DFT results

| Crystal | System | Theory | Remark | Result |
|---|---|---|---|---|
| hydroxylated α-Al2O3(0001) termination with 15.3 μ-OH/nm² | Al atom (bonded to 3 Cl, and to 3 O of the surface) of intact adsorbed Al2Cl6, coverage = 0.73/nm2 | HSE06 ΔSCF on r²SCAN+rVV10 geometries | its lab check passed, but had no case like this; partly dissociated, with a bond stretched by over 18%; its calibration, in a metal, may not carry over | Al 2p3/2 BE (vs. E_vac of the adsorbate-free surface, one-point calibration to experiment) 79.02 eV |
| pristine aluminum (111) substrate | surface Al atom (bonded to 7 Al, and to Cl and Ti of the adsorbate; 0.2 Å above the adsorbate-free surface's top heavy atom) beside the adsorbed product of the step TiCl4 → TiCl3* + Cl*, coverage = 0.91/nm2 | PBEsol ΔSCF on r²SCAN+rVV10 geometries | its lab check passed, but had no case like this; the product may have lower forms | Al 2p3/2 binding energy (referenced to the Fermi level, calibrated to one measured line) 73.08 eV; Al 2p3/2 core-level shift with respect to the substrate line 0.44 eV |
| AlN(0001), with three F for every four top Al atoms | surface Al atom (bonded to F and 2 N, and to F of the adsorbate; 1.8 Å below the adsorbate-free surface's top heavy atom) beside reacted CF2 (split into C (on Al and N) and 2 × F (on Al)), coverage 1.00 per nm² | PBEsol ΔSCF on r²SCAN+rVV10 geometries | its lab check passed, but had no case like this; the slab has an unscreened polarization field; the slab's own field lowers the top's lines by roughly 0.55 eV against the substrate's; its calibration, in a metal, may not carry over; other products may be lower | Al 2p3/2 BE (vs. E_vac of the adsorbate-free surface, one-point calibration to experiment) 80.59 eV |
| bare GaN(10-10) surface | Al atom (in AlCl2; bonded to 2 Cl, and to 2 N and Ga of the surface) of reacted AlCl3 (split into AlCl2 (on Ga and N) and Cl (on Ga)), coverage = 1.01/nm2 | PBEsol ΔSCF on r²SCAN+rVV10 geometries | its lab check passed, but had no case like this; its calibration, in a metal, may not carry over; other products may be lower | Al 2p3/2 BE (vs. E_vac of the adsorbate-free surface, one-point calibration to experiment) 79.57 eV |